Calculated properties

formula & space group & method & result \\
\hline
Na2CaBiF8 & Pmmm & r2SCAN & formation energy from the elements -2.97 eV/atom \\
FeIrP & F$\bar{4}$3m & r2SCAN + spin-orbit coupling & magneto-crystalline anisotropy energy density K$_{MCA}$ -1.55 MJ/m³; magnetocrystalline energy -0.39 meV per magnetic atom \\
Ca5NbN5 & Cm & r2SCAN shifted to the HSE06 gap & zero-frequency electronic refractive index 2.40; high-frequency relative permittivity 5.75; index of refraction at 589 nm 2.68; long-wavelength birefringence 0.133; optical birefringence at 589 nm 0.526; E$_{onset}$ (direct absorption, α = 1/μm) 1.71 eV \\
Mn$_{2}$CuZn$_{9}$ & P$\bar{1}$ & r2SCAN & electric field gradient (EFG) V$_{zz}$ at manganese nuclei -2.05 ×10²¹ V/m²; asymmetry parameter of the electric field gradient at Mn 0.35; magnitude of the Mn quadrupole coupling constant 16.3 MHz; highest ν$_{NQR}$(Mn) 4.79 MHz; electric field gradient (EFG) V$_{zz}$ at copper nuclei -2.28 ×10²¹ V/m²; asymmetry parameter of the electric field gradient at Cu 0.29 \\
Ag$_{3}$NpSe$_{4}$ & C2/m & r2SCAN & mean atoms-in-molecules (AIM) basin volume for Ag 19.4 Å^3; mean atoms-in-molecules (AIM) basin volume for Np 20.3 Å^3; mean atoms-in-molecules (AIM) basin volume for Se 26.5 Å^3 \\
ZrVSi & I4/mmm & r2SCAN & magnetic moment per atom 0.00 μ_B/atom \\
MoPd$_{4}$Pt$_{3}$ & Pmmn & r2SCAN & ε$_{2}$^inter(3 eV) 16; ε$_{2}$^inter(5 eV) 5.1 \\
C$_{17}$H$_{8}$Br$_{2}$O$_{3}$ & C2/c & r2SCAN + spin-orbit coupling & energy separation of the spin-split valence bands 0.00 meV; linear-in-k valence-band spin-splitting parameter 0.00 eV Å; CB spin splitting 0.00 meV; spin-splitting coefficient α for conduction electrons 0.00 eV Å \\
PbMgCd2F8 & P2/m & r2SCAN shifted to the HSE06 gap & E$_{onset}$ (direct absorption, α = 1/μm) 5.33 eV; calculated absorption onset relative to the band gap 0.42 eV; E$_{onset}$ (direct absorption, α = 10/μm) 5.49 eV; linear absorption coefficient (direct transitions, 589 nm) 0.00 per μm; η$_{max}$ of an ideal 0.5 μm thick solar cell (direct transitions only) 0.0 % \\
ScAuAl & P$\bar{6}$2c & r2SCAN & electric field gradient (EFG) V$_{zz}$ at scandium nuclei 1.76 ×10²¹ V/m²; asymmetry parameter of the electric field gradient at Sc 0.92; magnitude of the Sc quadrupole coupling constant 9.37 MHz; highest ν$_{NQR}$(Sc) 1.82 MHz; electric field gradient (EFG) V$_{zz}$ at aluminum nuclei 1.11 ×10²¹ V/m²; asymmetry parameter of the electric field gradient at Al 0.94 \\
USnSe4 & C2/m & r2SCAN+rVV10 & closest Sn–Se contact distance 2.78 Å; closest U–Se contact distance 2.79 Å \\
Tb$_{5}$Si$_{3}$C & P6$_{3}$/mcm & r2SCAN & ε$_{2}$^inter(0.5 eV) 28; ε$_{2}$^inter(0.75 eV) 18; ε$_{2}$^inter(1 eV) 31; ε$_{2}$^inter(1.25 eV) 21; ε$_{2}$^inter(1.5 eV) 14; ε$_{2}$^inter(2 eV) 14 \\
Rb2PuS3 & C2/m & r2SCAN+rVV10 & electron DOS effective mass 7.7 m_e; 300 K effective density of conduction-band states N$_{C}$ 5.4e+20 cm⁻³; energy difference from the first conduction band to the next with the same spin 0.06 eV; separation between E$_{c}$↑ and E$_{c}$↓ 1.32 eV; effective mass (holes) 7.0 m_e; hole DOS effective mass 5.9 m_e \\
Sr$_{2}$PdAg$_{2}$ & C2/m & r2SCAN & electronic density of states at the Fermi level N(E$_{F}$) 0.39 per eV per atom \\
Sc3SnO & P4/mbm & r2SCAN & mean net atomic charge of Sc from Bader analysis 1.35 e; mean net atomic charge of Sn from Bader analysis -2.47 e; mean net atomic charge of O from Bader analysis -1.57 e \\
NaCaMoF6 & P-31c & r2SCAN+U & formation energy from the elements -3.30 eV/atom \\